First-principles data

GGA-PBEsol predicts that SnZnO2 (R-3m, #166) (pressure: 12 GPa) has a calculated band gap of 0.00 eV.
GGA-PBEsol predicts that MgGa2GeN4 (I-4) (+1.5% biaxial strain in the (110) plane) has a lowest optical phonon at the zone centre (negative if imaginary) of 196.3 cm⁻¹ and a mean electronic relative permittivity of 5.783.
GGA-PBE gives Mo2VN3 (Pmn21, #31) a density of 8.132 g/cm³, a mean distance to the nearest neighbour of 2.125 Å, a lattice constant a of 2.840 Å, a lattice constant b of 8.337 Å, a lattice constant c of 4.914 Å and a mean distance from the Mo site to its 6 nearest neighbours of 2.159 Å.
HSE gives a sheet of Pb2Si2S4TeSe3 a calculated band gap of 1.22 eV.